{"compound": "tetragonal Ta5Mn4Ir", "space_group": "P4/mmm", "method": "r²SCAN", "density ρ [g cm⁻³]": 15.06, "average distance from each atom to its closest neighbor [angstrom]": 2.641, "a-axis lattice constant [angstrom]": 3.039, "mean distance d_avg of the 8 nearest atoms from the Ir site [angstrom]": 2.794}